Zn₂HgS₃ (Fdd2), (010)-oriented surface, 5.9 Å slab; Stillinger-Weber (force field); surface energy γ 0.9 J m-2
Nb₂Ta₂CN₃ (P3̄m1), (112̄0)-oriented surface, 7.7 Å slab; HSE12 (remark: doubtful: it includes the strain energy of another functional's geometry); surface energy γ 2.6 J m-2
Sn2Te5 (C2/m), (010) surface, 6.4 Å film; WC (remark: doubtful: it includes the strain energy of another functional's geometry); surface energy γ 0.4 J m-2
AlFeMnMoV (R3m), (112̄0)-oriented surface, 4.1 Å slab; DFT-LDA (remark: doubtful: it includes the strain energy of another functional's geometry); surface energy γ 3.0 J m-2
HfZr5C4 (C2/m), (100) surface, 20.8 Å film; r²SCAN; surface energy γ 1.5 J m-2
Zn₂Cu₇ (P6̄2m), (101̄0)-oriented surface, 18.0 Å slab; r²SCAN; surface energy γ 1.5 J m-2
MgSnP (R-3m), (10-11) surface, 7.6 Å film; rVV10 (remark: doubtful: it includes the strain energy of another functional's geometry); surface energy γ 0.7 J m-2
YPd3Au4 (Immm), (100) surface, 7.9 Å film; PET-OMat-S (machine-learned potential); surface energy γ 1.2 J m-2